Calculated properties

According to r2SCAN meta-GGA, ScTiSb [P4/nmm] has an occupation n_5p per Sb atom of 3.9 and a DOS-weighted average of E − E_F over occupied Sb 5p states of -3.62 eV.
According to r2SCAN+rVV10, Bi2TiY6 [P-62m, No. 189] has an occupation n_4d per Y atom of 2.0, a DOS-weighted average of E − E_F over occupied Y 4d states of -1.30 eV, an occupation n_3d per Ti atom of 2.9, a DOS-weighted average of E − E_F over occupied Ti 3d states of -0.73 eV, an occupation n_6s per Bi atom of 1.6 and a DOS-weighted average of E − E_F over occupied Bi 6s states of -11.24 eV.
At the r2SCAN+U level, As2CeCrO8 [P-3, No. 147] shows an occupation n_4s per As atom of 0.5, a centroid of the occupied As 4s PDOS (E_VBM = 0) of -9.75 eV, an occupation n_4p per As atom of 1.2, a centroid of the occupied As 4p PDOS (E_VBM = 0) of -6.08 eV, an occupation n_2p per O atom of 4.9 and a centroid of the occupied O 2p PDOS (E_VBM = 0) of -3.82 eV.
According to r2SCAN meta-GGA, La3NiGa8Al2 [Pmmm] has an occupation n_4s per Ga atom of 1.0, a DOS-weighted average of E − E_F over occupied Ga 4s states of -6.89 eV, an occupation n_4p per Ga atom of 2.2, a DOS-weighted average of E − E_F over occupied Ga 4p states of -2.94 eV, an occupation n_3p per Al atom of 2.0 and a DOS-weighted average of E − E_F over occupied Al 3p states of -3.64 eV.
According to r2SCAN meta-GGA, InPd6Sc [P4/mmm, No. 123] has an occupation n_3d per Sc atom of 1.7, a DOS-weighted average of E − E_F over occupied Sc 3d states of -2.42 eV, an occupation n_4d per Pd atom of 9.3, a DOS-weighted average of E − E_F over occupied Pd 4d states of -2.57 eV, an occupation n_5s per In atom of 1.2 and a DOS-weighted average of E − E_F over occupied In 5s states of -5.53 eV.
At the r2SCAN meta-GGA level, MoCr2Ga [Ama2] shows an occupation n_4d per Mo atom of 5.4, a DOS-weighted average of E − E_F over occupied Mo 4d states of -2.51 eV, an occupation n_3d per Cr atom of 5.1, a DOS-weighted average of E − E_F over occupied Cr 3d states of -2.13 eV, an occupation n_4s per Ga atom of 1.1 and a DOS-weighted average of E − E_F over occupied Ga 4s states of -7.61 eV.
At the r2SCAN meta-GGA level, MgFeIr4Ga2 [P4/mmm] shows an occupation n_3d per Fe atom of 6.4, a DOS-weighted average of E − E_F over occupied Fe 3d states of -4.04 eV, an occupation n_5d per Ir atom of 8.2, a DOS-weighted average of E − E_F over occupied Ir 5d states of -3.07 eV, an occupation n_4s per Ga atom of 1.2 and a DOS-weighted average of E − E_F over occupied Ga 4s states of -8.02 eV.
At the r2SCAN meta-GGA level, GaPdTm [Pnma, No. 62] shows an occupation n_4p per Ga atom of 2.4 and a DOS-weighted average of E − E_F over occupied Ga 4p states of -2.61 eV.
According to r2SCAN meta-GGA, La3OS2 [P-3m1] has an occupation n_5d per La atom of 1.8, a DOS-weighted average of E − E_F over occupied La 5d states of -3.13 eV, an occupation n_4f per La atom of 0.2, a DOS-weighted average of E − E_F over occupied La 4f states of -2.55 eV, an occupation n_2p per O atom of 4.8 and a DOS-weighted average of E − E_F over occupied O 2p states of -4.99 eV.
According to r2SCAN meta-GGA, Nb4Pt3Rh [P4/mmm, No. 123] has an occupation n_4d per Nb atom of 4.2, a DOS-weighted average of E − E_F over occupied Nb 4d states of -2.51 eV, an occupation n_4d per Rh atom of 8.2, a DOS-weighted average of E − E_F over occupied Rh 4d states of -3.00 eV, an occupation n_5d per Pt atom of 8.8 and a DOS-weighted average of E − E_F over occupied Pt 5d states of -4.17 eV.
At the r2SCAN+U level, CrF6MgTl [Ima2, No. 46] shows an occupation n_6s per Tl atom of 1.9, a centroid of the occupied Tl 6s PDOS (E_VBM = 0) of -2.58 eV, an occupation n_6p per Tl atom of 0.4, a centroid of the occupied Tl 6p PDOS (E_VBM = 0) of -3.30 eV, an occupation n_3d per Cr atom of 3.8 and a centroid of the occupied Cr 3d PDOS (E_VBM = 0) of -2.07 eV.
According to r2SCAN meta-GGA, GaO5RhSr2 [Cmc2_1, No. 36] has an occupation n_2p per O atom of 5.1 and a centroid of the occupied O 2p PDOS (E_VBM = 0) of -3.33 eV.